Simulation summary

Q: What does rev-vdW-DF2//r2SCAN+rVV10 give for the reaction F* + HfCl4 → Cl* + HfFCl3 at a full inhibitor layer of aniline (bound by aniline → aniline*; 3.3 per nm²), less one molecule per cell, on a-HfO2 with 6.7 F/nm² (supercell area of 1.19 nm²) (remark: not checked against measurements; one patch of a glass that a learned potential made; the slab has a lower form)?
A: The E_TS relative to the separated reactants is -0.99 eV, the activation barrier from the adsorbed state is 0.03 eV, the change in transition-state energy due to the inhibitor (inhibited − uninhibited, most favorable site on each) is -0.16 eV, the reaction energy from the separated reactants to the adsorbed products is -1.82 eV and the ΔE_r for non-interacting reactants going to non-interacting products is -0.11 eV.

Task: estimate the RPBE//r2SCAN+rVV10 result for the reaction Mn(EtCp)2 → Mn(EtCp)* + EtCp* (Mn(EtCp)2 = bis(ethylcyclopentadienyl)manganese) on clean TiN(100) (supercell area of 1.16 nm²) (remark: not checked against measurements; a structure isn't fully relaxed; the gas's spin state is unsure).
Answer: reaction energy from the separated reactants to the adsorbed products -0.56 eV

Task: estimate the transition-state theory on optB88-vdW//r2SCAN+rVV10 result for the reaction Hf(NMe2)4 → C8H23HfN4* + H* (by C-H scission; Hf(NMe2)4 = tetrakis(dimethylamido)hafnium) at a full inhibitor layer of 1,3-diisopropylimidazol-2-ylidene (bound by IiPr → IiPr*; 1.3 per nm²), less one molecule per cell, on clean Cu(111) (in-plane cell area 1.48 nm², pressure of the gas 10 Pa) (remark: not checked against measurements; an unconfirmed saddle; no path to this product was searched; with estimated vibrations).
Answer: log10(k_rev/s⁻¹) at 250 °C 10.8

Task: estimate the r2SCAN+rVV10 result for the reaction O-[C5H10F3Si]* + HfCl4 → O-HfCl3* + [C5H10F3Si]Cl at a full inhibitor layer of (dimethylamino)dimethyl(3,3,3-trifluoropropyl)silane (bound by SiMe2(C2H4CF3)(NMe2) + H* → SiC5H10F3* + C2H7N; 2.1 per nm²) on amorphous SiO2 surface with an OH density of 4.1 nm⁻² (supercell area of 1.45 nm²) (remark: one patch of a glass that a learned potential made; the slab has a lower form).
Answer: Si–Cl distance of the forming or breaking bond in the activated complex 2.37 Å, Hf–O distance of the forming or breaking bond in the activated complex 2.18 Å, Si–O distance of the forming or breaking bond in the activated complex 2.11 Å and Hf–Cl distance of the forming or breaking bond in the activated complex 2.57 Å